At the HSE06 on r²SCAN geometries level, an O atom (bonded to 1 In and 3 Ga; 2.88 Å from the defect) at an O vacancy (charge 0; the missing O was bonded to 2 In and 1 Ga; nearest metals In at 1.6 Å, Ga at 1.8 Å, In at 2.7 Å, Ga at 3.0 Å and Ga at 3.3 Å) in In-Ga-O in the amorphous phase (In:Ga at. ratio 1:2) (remark: such values missed their lab check; a learned potential made the glass) shows a C_Q (e²qQ/h) of ¹⁷O of 2.46 MHz.
According to r2SCAN meta-GGA, an O atom (of a hydroxyl; neighbours Ga at 1.86 Å (which has 4 O), Zn at 2.16 Å (4 O), Zn at 2.20 Å (4 O); H at 1.046 Å; 1.05 Å from the defect) at interstitial H (charge -1; as a hydroxyl; nearest metals Ga at 2.3 Å, Zn at 2.4 Å, Zn at 2.6 Å, Zn at 2.7 Å and Zn at 2.9 Å) in Ga-Zn-O in the amorphous phase (Ga:Zn at. ratio 1:1) (remark: such values missed their lab check; a learned potential made the glass; metals trap two of the electrons; the sign means little, as η is near 1) has a C_Q (e²qQ/h) of ¹⁷O of 3.70 MHz and an EFG asymmetry parameter η of 0.80.
According to HSE06 on r²SCAN geometries, an O atom (bonded to 2 In and 2 Zn; 2.76 Å from the defect) at an O vacancy holding two H (charge 0; as two H on metals; the missing O was bonded to 1 In and 2 Zn; nearest metals Zn at 2.0 Å, In at 2.1 Å, Zn at 2.3 Å, In at 3.4 Å and In at 3.4 Å) in amorphous In-Zn oxide (In:Zn = 2:1) (remark: such values missed their lab check; a learned potential made the glass) has a C_Q (e²qQ/h) of ¹⁷O of 2.64 MHz.
At the LAK on r²SCAN geometries level, an O atom (bonded to 4 In; 2.88 Å from the defect) at an O vacancy holding two H (charge +2; as one H on metal and a hydroxyl; the missing O was bonded to 3 In; nearest metals In at 1.9 Å, In at 2.2 Å, In at 2.7 Å, In at 3.1 Å and In at 3.3 Å) in In-Zn-O in the amorphous phase (In:Zn at. ratio 5:1) (remark: such values missed their lab check; a learned potential made the glass; the sign means little, as η is near 1) shows a C_Q (e²qQ/h) of ¹⁷O of -2.20 MHz.
At the HSE06 on r²SCAN geometries level, an O atom (bonded to 4 In; 3.44 Å from the defect) at an O vacancy with one H 2.5 Å away (charge -1; as H on metal; the missing O was bonded to 3 In; the metals nearest to the vacant site are In at 1.9 Å, In at 2.2 Å, In at 2.4 Å, In at 2.5 Å and Ga at 3.6 Å) in amorphous In-Ga-Zn oxide (In:Ga:Zn = 5:1:6) (remark: such values missed their lab check; a learned potential made the glass; it may ionize in a larger cell; metals trap two of the electrons, and in HSE06 such forms are almost never as stable as charge +1; includes a lasting rearrangement of the glass) shows a C_Q (e²qQ/h) of ¹⁷O of 2.43 MHz.
According to HSE06 on r²SCAN geometries, an O atom (bonded to 1 In, 1 Ga and 1 Zn at 1.90 to 2.15 Å) in non-crystalline In–Ga–Zn oxide with [In]:[Ga]:[Zn] = 2:3:1 (quenched, defect-free, sample ID 3) (remark: such values missed their lab check; a learned potential made the glass) has a C_Q (e²qQ/h) of ¹⁷O of 3.04 MHz.
According to r2SCAN meta-GGA, an O atom (bonded to 3 In; 3.94 Å from the defect) at an O vacancy (charge +2; the missing O was bonded to 2 In and 1 Ga; nearest metals Ga at 2.3 Å, In at 2.5 Å, In at 2.5 Å, Ga at 2.6 Å and In at 2.9 Å) in amorphous In-Ga oxide (In:Ga = 3:1) (remark: such values missed their lab check; a learned potential made the glass) has a C_Q (e²qQ/h) of ¹⁷O of 2.82 MHz and an EFG asymmetry parameter η of 0.81.
According to r2SCAN meta-GGA, an O atom (bonded to 3 In and 1 Ga at 1.91 to 2.30 Å) in In-Ga-O in the amorphous phase (In:Ga at. ratio 2:1) (quenched, defect-free, sample ID 5) (remark: such values missed their lab check; a learned potential made the glass) has a C_Q (e²qQ/h) of ¹⁷O of -3.59 MHz and an EFG asymmetry parameter η of 0.60.
At the LAK on r²SCAN geometries level, an O atom (bonded to 3 Ga; 3.70 Å from the defect) at interstitial H (charge +1; as a hydroxyl; nearest metals Ga at 2.3 Å, Ga at 2.5 Å, Zn at 2.6 Å, Ga at 2.6 Å and Zn at 3.1 Å) in Ga-Zn-O in the amorphous phase (Ga:Zn at. ratio 5:1) (remark: such values missed their lab check; a learned potential made the glass) shows a C_Q (e²qQ/h) of ¹⁷O of 5.40 MHz.
According to HSE06 on r²SCAN geometries, an O atom (bonded to 3 Ga; 3.54 Å from the defect) at interstitial H (charge -1; as a hydroxyl; nearest metals Zn at 2.4 Å, Ga at 2.5 Å, Zn at 2.6 Å, Ga at 2.6 Å and In at 3.1 Å) in amorphous In-Ga-Zn oxide (In:Ga:Zn = 1:4:1) (remark: such values missed their lab check; a learned potential made the glass; metals trap two of the electrons, and in HSE06 such forms are almost never as stable as charge +1; includes a lasting rearrangement of the glass) has a C_Q (e²qQ/h) of ¹⁷O of 6.40 MHz.
At the r2SCAN meta-GGA level, an O atom (bonded to 4 In at 2.12 to 2.26 Å) in non-crystalline In–Ga–Zn oxide with [In]:[Ga]:[Zn] = 4:1:1 (quenched, defect-free, sample ID 5) (remark: such values missed their lab check; a learned potential made the glass) shows a C_Q (e²qQ/h) of ¹⁷O of 2.34 MHz and an EFG asymmetry parameter η of 0.86.
According to HSE06 on r²SCAN geometries, an O atom (bonded to 1 In, 1 Ga and 1 Zn at 1.84 to 2.15 Å) in non-crystalline In–Ga–Zn oxide with [In]:[Ga]:[Zn] = 1:2:1 (quenched, defect-free, sample ID 6) (remark: such values missed their lab check; a learned potential made the glass) has a C_Q (e²qQ/h) of ¹⁷O of 4.89 MHz.
At the HSE06 on r²SCAN geometries level, an O atom (bonded to 2 In and 2 Ga; to 2 In and 1 Ga without the defect; 2.86 Å from the defect) at interstitial H (charge -1; as H on metal; nearest metals Zn at 1.6 Å, In at 1.9 Å, In at 3.0 Å, In at 3.4 Å and In at 3.5 Å) in non-crystalline In–Ga–Zn oxide with [In]:[Ga]:[Zn] = 3:1:1 (remark: such values missed their lab check; a learned potential made the glass; usually not the lowest form at this charge) shows a C_Q (e²qQ/h) of ¹⁷O of 3.15 MHz.
At the r2SCAN meta-GGA level, an O atom (bonded to 3 In at 2.15 Å) in In-Ga-O in the amorphous phase (In:Ga at. ratio 1:1) (quenched, defect-free, sample ID 6) (remark: such values missed their lab check; a learned potential made the glass) shows a C_Q (e²qQ/h) of ¹⁷O of 2.64 MHz and an EFG asymmetry parameter η of 0.40.
At the r2SCAN meta-GGA level, an O atom (bonded to 1 In, 1 Ga and 2 Zn at 1.88 to 2.25 Å) in amorphous In-Ga-Zn oxide (In:Ga:Zn = 2:1:2) (defect-free, quenched sample 6) (remark: such values missed their lab check; a learned potential made the glass) shows a C_Q (e²qQ/h) of ¹⁷O of 3.23 MHz and an EFG asymmetry parameter η of 0.81.
At the HSE06 on r²SCAN geometries level, an O atom (bonded to 1 In and 3 Ga; to 1 In and 2 Ga without the defect; 3.67 Å from the defect) at interstitial H (charge -1; as a hydroxyl; nearest metals Ga at 2.6 Å, In at 2.7 Å, Ga at 2.8 Å, Ga at 3.1 Å and Ga at 3.2 Å) in In-Ga-O in the amorphous phase (In:Ga at. ratio 1:5) (remark: such values missed their lab check; a learned potential made the glass; metals trap two of the electrons, and in HSE06 such forms are almost never as stable as charge +1; includes a lasting rearrangement of the glass) shows a C_Q (e²qQ/h) of ¹⁷O of -2.26 MHz.
At the r2SCAN meta-GGA level, an O atom (bonded to 2 In and 2 Zn; 2.87 Å from the defect) at an O vacancy holding two H (charge +2; as one H on metal and a hydroxyl; the missing O was bonded to 2 In and 2 Zn; nearest metals In at 2.1 Å, Zn at 2.1 Å, Zn at 2.4 Å, In at 2.8 Å and Zn at 3.0 Å) in In-Zn-O in the amorphous phase (In:Zn at. ratio 1:2) (remark: such values missed their lab check; a learned potential made the glass) shows a C_Q (e²qQ/h) of ¹⁷O of 1.85 MHz and an EFG asymmetry parameter η of 0.69.
According to HSE06 on r²SCAN geometries, an O atom (bonded to 3 Ga; 3.51 Å from the defect) at an O vacancy with one H 2.4 Å away (charge -1; as H on metal; the missing O was bonded to 4 Ga; the metals nearest to the vacant site are Ga at 1.2 Å, Ga at 1.5 Å, Ga at 3.2 Å, Ga at 3.4 Å and Ga at 3.4 Å) in amorphous Ga2O3 (remark: such values missed their lab check; a learned potential made the glass; metals trap two of the electrons) has a C_Q (e²qQ/h) of ¹⁷O of 4.32 MHz.
At the r2SCAN meta-GGA level, an O atom (bonded to 4 Zn; 2.94 Å from the defect) at an O vacancy holding one H (charge -1; as H on metal; the missing O was bonded to 4 Zn; nearest metals Zn at 1.6 Å, Zn at 1.8 Å, Zn at 2.1 Å, Zn at 2.3 Å and Zn at 3.1 Å) in Ga-Zn-O in the amorphous phase (Ga:Zn at. ratio 1:5) (remark: such values missed their lab check; a learned potential made the glass; it may ionize in a larger cell; metals trap two of the electrons, and in HSE06 such forms are almost never as stable as charge +1) shows a C_Q (e²qQ/h) of ¹⁷O of 2.74 MHz and an EFG asymmetry parameter η of 0.23.
At the HSE06 on r²SCAN geometries level, an O atom (bonded to 1 In and 2 Ga; 3.68 Å from the defect) at an O vacancy with one H 2.1 Å away (charge -1; as H on metal; the missing O was bonded to 1 Ga and 3 Zn; the metals nearest to the vacant site are Ga at 1.7 Å, Zn at 1.8 Å, Zn at 2.0 Å, Zn at 2.6 Å and Zn at 2.7 Å) in amorphous InGaZnO4 generated with a cooling rate of 270 K/ps (remark: such values missed their lab check; a learned potential made the glass; it may ionize in a larger cell; metals trap two of the electrons, and in HSE06 such forms are almost never as stable as charge +1; includes a lasting rearrangement of the glass) shows a C_Q (e²qQ/h) of ¹⁷O of 4.54 MHz.
At the LAK on r²SCAN geometries level, an O atom (bonded to 3 Ga; 2.76 Å from the defect) at an O vacancy (charge +2; the missing O was bonded to 3 Ga and 1 Zn; nearest metals Ga at 2.4 Å, Ga at 2.4 Å, Ga at 2.5 Å, Zn at 2.7 Å and Zn at 3.0 Å) in amorphous Ga-Zn oxide (Ga:Zn = 2:1) (remark: such values missed their lab check; a learned potential made the glass; includes a lasting rearrangement of the glass) shows a C_Q (e²qQ/h) of ¹⁷O of 4.89 MHz.
According to r2SCAN meta-GGA, an O atom (bonded to 2 In and 1 Zn; 3.59 Å from the defect) at an O vacancy (charge 0; the missing O was bonded to 1 In, 2 Ga and 1 Zn; nearest metals In at 1.6 Å, Ga at 1.6 Å, Ga at 2.7 Å, Zn at 3.1 Å and Ga at 3.2 Å) in non-crystalline In–Ga–Zn oxide with [In]:[Ga]:[Zn] = 3:2:1 (remark: such values missed their lab check; a learned potential made the glass; the structure isn't a minimum in HSE06) has a C_Q (e²qQ/h) of ¹⁷O of 4.96 MHz and an EFG asymmetry parameter η of 0.39.
According to HSE06 on r²SCAN geometries, an O atom (bonded to 3 In; 3.16 Å from the defect) at an O vacancy with one H 3.4 Å away (charge -1; as H on metal; the missing O was bonded to 3 In and 1 Zn; the metals nearest to the vacant site are Zn at 1.6 Å, In at 1.9 Å, In at 1.9 Å, In at 2.8 Å and In at 3.4 Å) in In-Zn-O in the amorphous phase (In:Zn at. ratio 1:1) (remark: such values missed their lab check; a learned potential made the glass; it may ionize in a larger cell; metals trap two of the electrons, and in HSE06 such forms are almost never as stable as charge +1) has a C_Q (e²qQ/h) of ¹⁷O of 5.57 MHz.